- Mg$_2$TlCsCl$_6$ (P-6m2): PBE0 (remark: doubtful: it includes the strain energy of another functional's geometry) energy of mixing from CsMgCl3 and TlMgCl3 in the P63/mmc structure 3.023 meV/atom